Calculated properties

## CuCoMnF6 (P-31c)
PBE+U results
unit cell dimension a: 5.251 angstrom
unit-cell edge length c: 9.291 angstrom

## Rb3CoO3 (P21/c)
PBE+U results
unit cell dimension a: 6.772 angstrom
unit cell dimension b: 11.62 angstrom
unit-cell edge length c: 7.556 angstrom
angle β between the conventional lattice vectors a and c: 102.3 deg

## Y2AlN3 (P-3m1, No. 164), at 8 gigapascals
DFT (PBE) results
unit cell dimension a: 3.266 angstrom
unit-cell edge length c: 7.869 angstrom
density: 5.638 g/cc
⟨d_NN⟩: 2.269 angstrom
average nearest-neighbor distance at the 6-coordinate Y site: 2.361 angstrom

## PbZnSTe (P4/mmm)
DFT (r2SCAN) results
unit cell dimension a: 4.057 angstrom
unit-cell edge length c: 6.241 angstrom
density: 6.987 g/cc
⟨d_NN⟩: 2.869 angstrom
minimum first-shell distance around Te: 2.869 angstrom
longest Te–neighbour distance in the first coordination sphere: 3.120 angstrom

## LaHf3Bi5 (P-62m, No. 189), at 3 gigapascals
DFT (PBE) results
unit cell dimension a: 9.486 angstrom
unit-cell edge length c: 4.378 angstrom
density: 8.367 g/cc
⟨d_NN⟩: 2.835 angstrom
minimum first-shell distance around Hf: 2.778 angstrom
longest Hf–neighbour distance in the first coordination sphere: 2.829 angstrom

## BaNiBi (Pnma)
DFT (PBE) results
unit cell dimension a: 8.375 angstrom
unit cell dimension b: 4.961 angstrom
unit-cell edge length c: 7.758 angstrom

## ScBN2 (Cm, No. 8), (100) plane strained biaxially by +1.6%
DFT (PBEsol) results
unit cell dimension a: 23.89 angstrom
unit cell dimension b: 2.852 angstrom
unit-cell edge length c: 4.542 angstrom
density: 3.602 g/cc
⟨d_NN⟩: 1.710 angstrom
minimum first-shell distance around N: 1.415 angstrom

## ordered In0.625Sc0.375N (Cmm2, No. 35), (010) plane strained biaxially by -0.75%
DFT (PBEsol) results
unit cell dimension a: 6.943 angstrom
unit cell dimension b: 7.048 angstrom
unit-cell edge length c: 9.730 angstrom
density: 5.727 g/cc
⟨d_NN⟩: 2.116 angstrom
minimum first-shell distance around N: 2.085 angstrom

## ordered Sn0.4Si0.6 (Cm, No. 8)
DFT (PBEsol) results
unit cell dimension a: 21.52 angstrom
unit cell dimension b: 4.152 angstrom
unit-cell edge length c: 5.883 angstrom
density: 4.221 g/cc
⟨d_NN⟩: 2.464 angstrom
angle β between the conventional lattice vectors a and c: 105.6 deg

## Ni2AuSn (Cmcm, No. 63)
DFT (PBEsol) results
unit cell dimension a: 6.066 angstrom
unit cell dimension b: 8.781 angstrom
unit-cell edge length c: 4.280 angstrom
density: 12.62 g/cc
⟨d_NN⟩: 2.588 angstrom
minimum first-shell distance around Ni: 2.581 angstrom

## SnGeSeTe, sheet, +3% uniaxial strain along a shortest lattice vector
rev-vdW-DF2 results
unit cell dimension a: 4.323 angstrom
unit cell dimension b: 4.477 angstrom
⟨d_NN⟩: 2.731 angstrom
vertical height h between the lowest and highest atoms: 8.666 angstrom
minimum first-shell distance around Ge: 2.541 angstrom
longest Ge–neighbour distance in the first coordination sphere: 2.863 angstrom

## ordered W0.5Mo0.5N (P3m1, No. 156)
DFT (PBE) results
unit cell dimension a: 2.939 angstrom
unit-cell edge length c: 6.355 angstrom
density: 10.75 g/cc
⟨d_NN⟩: 1.994 angstrom
minimum first-shell distance around Mo: 2.003 angstrom
longest Mo–neighbour distance in the first coordination sphere: 2.059 angstrom